{"compound": "RhAg2F8", "space_group": "C2/m", "method": "DFT-LDA", "DOS within ~0.4 eV of E_F [states/eV per atom]": 0.699, "spin polarisation in the vicinity of the Fermi level [%]": -23.33, "max. atomic spin moment m_s [μ_B]": 0.762}
{"compound": "NbW₂MoS₈", "space_group": "Imm2", "system": "neutral sulfur vacancy (site 3 of 4), 24-atom cell", "method": "r²SCAN+D3(BJ)", "DOS within ~0.4 eV of E_F [states/eV per atom]": 0.326}
{"compound": "Ti12Zn11CoN4", "space_group": "R-3m", "method": "DFT-LDA", "DOS within ~0.4 eV of E_F [states/eV per atom]": 0.752}
{"compound": "Mg₃Hf₃Zr", "space_group": "P6₃/m", "method": "SCAN+rVV10", "DOS within ~0.4 eV of E_F [states/eV per atom]": 0.826}
{"compound": "SnSi₃C", "space_group": "C2/m", "system": "neutral silicon vacancy (next to 1 C), 30-atom cell", "method": "DFT (PBEsol)", "DOS within ~0.4 eV of E_F [states/eV per atom]": 0.295}
{"compound": "UPO4Cl", "space_group": "Cmcm", "method": "MS-PBEl", "remark": "doubtful", "DOS within ~0.4 eV of E_F [states/eV per atom]": 0.462, "spin polarisation in the vicinity of the Fermi level [%]": 99.93}
{"compound": "TaW₂MoS₈", "space_group": "Cm", "system": "neutral sulfur vacancy (site 4 of 8), 24-atom cell", "method": "vdW-DF", "DOS within ~0.4 eV of E_F [states/eV per atom]": 0.198}
{"compound": "Ir₃RhAl₄", "space_group": "I4/mmm", "system": "substitutional germanium on the aluminum site, 1 in 16", "method": "DFT (PBEsol)", "DOS within ~0.4 eV of E_F [states/eV per atom]": 0.408}
{"compound": "Bi₂O₂Te", "space_group": "I4/mmm", "system": "substitutional lead on the bismuth site, 1 in 10", "method": "DFT (PBEsol)", "remark": "doubtful: the cell isn't fully relaxed", "DOS within ~0.4 eV of E_F [states/eV per atom]": 0.184}
{"compound": "ScZn2", "space_group": "P-62m", "system": "neutral Zn vacancy (next to 6 Sc and 3 Zn), 27-atom cell", "method": "r²SCAN+D3(BJ)", "DOS within ~0.4 eV of E_F [states/eV per atom]": 0.554}
{"compound": "Sc3P2Bi", "space_group": "P63/mmc", "system": "neutral Sc vacancy (3-fold site), 36-atom cell", "method": "DFT (PBEsol)", "DOS within ~0.4 eV of E_F [states/eV per atom]": 0.343}
{"compound": "MgNi2AuN", "space_group": "P4/mmm", "system": "Sn substituting for Mg, 1 in 6", "method": "DFT (PBEsol)", "DOS within ~0.4 eV of E_F [states/eV per atom]": 0.702}
{"compound": "AuCu3-type UAl₃", "system": "neutral aluminum vacancy, 32-atom cell", "method": "DFT-LDA", "DOS within ~0.4 eV of E_F [states/eV per atom]": 1.595, "M_tot per cell [μ_B]": 0.000, "max. atomic spin moment m_s [μ_B]": 1.824}
{"compound": "VRh₆Al", "space_group": "P4/mmm", "system": "substitutional gold on the rhodium site (site 2 of 2), 1 in 24", "method": "AM05", "DOS within ~0.4 eV of E_F [states/eV per atom]": 0.836}
{"compound": "Mn₂ReCdGe₂", "space_group": "Cccm", "method": "HISS", "DOS within ~0.4 eV of E_F [states/eV per atom]": 0.311, "spin polarisation in the vicinity of the Fermi level [%]": -51.33, "max. atomic spin moment m_s [μ_B]": 4.452, "enthalpy of mixing ΔH_mix from the P6/mmm end members Mn₃CdGe₂ and Re₃CdGe₂ [meV per atom]": -66.36}
{"compound": "Ca₄Ti₄O₁₁", "space_group": "Pm", "system": "neutral lithium interstitial, 38-atom cell", "method": "SOGGA11", "DOS within ~0.4 eV of E_F [states/eV per atom]": 0.287, "M_tot per cell [μ_B]": 0.000, "max. atomic spin moment m_s [μ_B]": 0.000}
{"compound": "TaRh", "space_group": "P2₁/m", "system": "substitutional niobium on the tantalum site, 1 in 16", "method": "DFT (PBEsol)", "DOS within ~0.4 eV of E_F [states/eV per atom]": 0.746}
{"compound": "Au6AgIn2Sb", "space_group": "Cm", "system": "Sn substituting for In (10-fold site), 1 in 6", "method": "HSE06 hybrid DFT", "DOS within ~0.4 eV of E_F [states/eV per atom]": 0.249}
{"compound": "Pd₃Ge₄", "space_group": "R-3m", "system": "substitutional zinc on the palladium site (next to 7 Ge and 1 Pd), 1 in 12", "method": "DFT (PBEsol)", "DOS within ~0.4 eV of E_F [states/eV per atom]": 0.384}
{"compound": "Zr₆GaBi", "space_group": "Pm-3", "system": "substitutional scandium on the zirconium site, 1 in 24", "method": "r2SCAN meta-GGA", "DOS within ~0.4 eV of E_F [states/eV per atom]": 1.123}
{"compound": "MnCo₃Al₂", "space_group": "P-3m1", "system": "substitutional gallium on the aluminum site (site 3 of 3), 1 in 12", "method": "HISS", "DOS within ~0.4 eV of E_F [states/eV per atom]": 0.317, "spin polarisation in the vicinity of the Fermi level [%]": -37.97, "M_tot per cell [μ_B]": 47.3, "max. atomic spin moment m_s [μ_B]": 3.801}
{"compound": "CsPd2F5", "space_group": "C2/m", "system": "neutral He interstitial, 32-atom cell", "method": "r²SCAN+SOC", "remark": "doubtful: the cells may differ in a second way, such as a distortion that only some of them made, so their differences needn't come from the stated change", "DOS within ~0.4 eV of E_F [states/eV per atom]": 0.263}
{"compound": "Hf₃Zr₄VN₈", "space_group": "R-3m", "method": "r2SCAN meta-GGA", "DOS within ~0.4 eV of E_F [states/eV per atom]": 0.274, "spin polarisation in the vicinity of the Fermi level [%]": -6.83, "max. atomic spin moment m_s [μ_B]": 1.900}
{"compound": "Nb₄AuZnC₂", "space_group": "P-6m2", "system": "neutral zinc-on-gold antisite, 32-atom cell", "method": "r²SCAN-L", "DOS within ~0.4 eV of E_F [states/eV per atom]": 0.489}